Calculated properties

hexagonal ruthenium (0001)/hexagonal molybdenum diselenide (0001)
functional: r²SCAN+rVV10 with HSE06 band edges
remark: this method failed a lab check: a barrier's change between two metals on one substrate
Schottky barrier Φn: 0.63 eV
Schottky barrier Φp: 0.77 eV

HfRh on AlN(000-1)
functional: r²SCAN with HSE06 band edges
remark: this method failed its lab check
Schottky barrier Φn: 2.39 eV
Schottky barrier Φp: 3.21 eV

cubic cobalt disilicide (111)/fluorite calcium fluoride (111)
functional: r²SCAN+rVV10 with HSE06 band edges
remark: this method failed a lab check: a barrier's change between two metals on one substrate
Schottky barrier Φn: 3.08 eV
Schottky barrier Φp: 6.42 eV

LaNi3 on InGaAs2(110)
functional: r²SCAN with HSE06 band edges
remark: this method failed its lab check
Schottky barrier Φn: -0.06 eV
Schottky barrier Φp: 0.58 eV

chromium (110)–layered boron nitride-type boron nitride (0001) interface
functional: r²SCAN+rVV10 with HSE06 band edges
Schottky barrier Φn: 2.25 eV

orthorhombic SrSn (001)/monoclinic arsenic telluride (100)
functional: r²SCAN+rVV10 with HSE06 band edges
remark: this method failed a lab check: a barrier's change between two metals on one substrate
Schottky barrier Φn: 0.08 eV
Schottky barrier Φp: 0.58 eV

gallium/Ga2AsP (001) interface
functional: r²SCAN with HSE06 band edges
remark: this method failed a lab check: a barrier's change between two contacts on one III–V crystal; this method failed a lab check: a barrier's change between two nitrides or other such compounds on Si or Ge
Schottky barrier Φn: 1.22 eV
Schottky barrier Φp: 0.59 eV

AuIn2/AlGaN2 (000-1) interface
functional: r²SCAN with HSE06 band edges
remark: this method failed its lab check
Schottky barrier Φn: 2.93 eV
Schottky barrier Φp: 1.25 eV

Fd-3m ZrMo2(111) on Pnma SnSe(100)
functional: r²SCAN+rVV10 with HSE06 band edges
remark: this method failed a lab check: a barrier's change between two metals on one substrate
Schottky barrier Φn: 0.04 eV
Schottky barrier Φp: 0.94 eV

Hf5Si3/silicon (100) interface, with Bi segregated at the interface
functional: r²SCAN with HSE06 band edges
remark: this method failed its lab check
Schottky barrier Φn: 0.30 eV
Schottky barrier Φp: 0.82 eV

Fe3Ga/α-Ga2O3 (0001) interface
functional: r²SCAN with HSE06 band edges
remark: this method failed its lab check
Schottky barrier Φn: 1.57 eV
Schottky barrier Φp: 3.06 eV

hexagonal LiPd (0001)/trigonal GST (0001)
functional: r²SCAN+rVV10 with HSE06 band edges
remark: this method failed a lab check: a barrier's change between two metals on one substrate
Schottky barrier Φn: 0.28 eV
Schottky barrier Φp: 0.05 eV

diplatinum silicide/silicon (100) interface, with Er segregated at the interface
functional: r²SCAN with HSE06 band edges
remark: this method failed its lab check; 4f levels left out
Schottky barrier Φn: 0.48 eV
Schottky barrier Φp: 0.64 eV

Nb5Te4/indium phosphide (110) interface
functional: r²SCAN with HSE06 band edges
remark: this method failed its lab check
Schottky barrier Φn: 0.66 eV
Schottky barrier Φp: 0.68 eV

platinum (001)–lanthanum oxyorthosilicate (−101) interface
functional: r²SCAN+rVV10 with HSE06 band edges
Schottky barrier Φn: 3.63 eV

Zr on InAs(001)
functional: r²SCAN with HSE06 band edges
remark: this method failed a lab check: a barrier's change between two contacts on one III–V crystal; this method failed a lab check: a barrier's change between two nitrides or other such compounds on Si or Ge
Schottky barrier Φn: -0.43 eV
Schottky barrier Φp: 0.68 eV

Pbam Y4C5(010) on P42/nmc HgI2(001)
functional: r²SCAN+rVV10 with HSE06 band edges
remark: this method failed a lab check: a barrier's change between two metals on one substrate
Schottky barrier Φn: -0.01 eV
Schottky barrier Φp: 1.78 eV

a-Ta0.9Si0.1O2.45 on a germanium substrate
functional: r²SCAN with hybrid band edges
remark: a learned potential made the glass; this method failed its lab check
electron tunneling barrier: 1.651 eV
hole tunneling barrier: 3.52 eV

bcc tungsten (110)/tetragonal lanthanum oxyfluoride (101)
functional: r²SCAN+rVV10 with HSE06 band edges
remark: this method failed a lab check: a barrier's change between two metals on one substrate
Schottky barrier Φn: 3.11 eV
Schottky barrier Φp: 3.28 eV

chromium/N-terminated diamond (110) interface
functional: r²SCAN with HSE06 band edges
remark: this method failed its lab check
Schottky barrier Φn: 2.35 eV
Schottky barrier Φp: 2.94 eV

hexagonal niobium nitride (10-10)/orthorhombic tetraindium triselenide (010)
functional: r²SCAN+rVV10 with HSE06 band edges
remark: this method failed a lab check: a barrier's change between two metals on one substrate
Schottky barrier Φn: 0.83 eV
Schottky barrier Φp: -0.21 eV

tantalum nitride/indium phosphide (110) interface
functional: r²SCAN with HSE06 band edges
remark: this method failed a lab check: a barrier's change between two contacts on one III–V crystal; this method failed a lab check: a barrier's change between two nitrides or other such compounds on Si or Ge
Schottky barrier Φn: 0.29 eV
Schottky barrier Φp: 1.05 eV

P4/mmm TaRu(101) on Fd-3m Ge(100)
functional: r²SCAN+rVV10 with HSE06 band edges
remark: this method failed a lab check: a barrier's change between two metals on one substrate
Schottky barrier Φn: 0.54 eV
Schottky barrier Φp: 0.13 eV

trivanadium silicide/AlGaAs2 (001) interface
functional: r²SCAN with HSE06 band edges
remark: this method failed a lab check: a barrier's change between two contacts on one III–V crystal; this method failed a lab check: a barrier's change between two nitrides or other such compounds on Si or Ge
Schottky barrier Φn: 1.05 eV
Schottky barrier Φp: 0.69 eV

hafnium disilicide/gallium arsenide (100) interface
functional: r²SCAN with HSE06 band edges
remark: this method failed a lab check: a barrier's change between two contacts on one III–V crystal; this method failed a lab check: a barrier's change between two nitrides or other such compounds on Si or Ge
Schottky barrier Φn: 0.77 eV
Schottky barrier Φp: 0.46 eV

nickel (001)–boron oxide (01−11) interface
functional: r²SCAN+rVV10 with HSE06 band edges
Schottky barrier Φn: 3.36 eV

Cmc21 MoP2(010) on Fm-3m Tl2PtCl6(100)
functional: r²SCAN+rVV10 with HSE06 band edges
remark: this method failed a lab check: a barrier's change between two metals on one substrate
Schottky barrier Φn: 0.47 eV
Schottky barrier Φp: 2.09 eV

hexagonal tantalum disilicide (0001)/hexagonal molybdenum diselenide (0001)
functional: r²SCAN+rVV10 with HSE06 band edges
remark: this method failed a lab check: a barrier's change between two metals on one substrate
Schottky barrier Φn: 0.50 eV
Schottky barrier Φp: 0.90 eV

ScCu2Ga/germanium (100) interface
functional: r²SCAN with HSE06 band edges
remark: this method failed its lab check
Schottky barrier Φn: 0.29 eV
Schottky barrier Φp: 0.36 eV

dimolybdenum nitride/β-Ga2O3 (010) interface
functional: r²SCAN with HSE06 band edges
remark: this method failed its lab check
Schottky barrier Φn: 0.59 eV
Schottky barrier Φp: 3.59 eV

Cu3Au(111) on BaWO4(101) (scheelite structure)
functional: r²SCAN+rVV10 with HSE06 band edges
Schottky barrier Φn: 3.32 eV

gadolinium monosilicide/silicon (100) interface, with Sb segregated at the interface
functional: r²SCAN with HSE06 band edges
remark: this method failed its lab check; 4f levels left out
Schottky barrier Φn: 0.34 eV
Schottky barrier Φp: 0.78 eV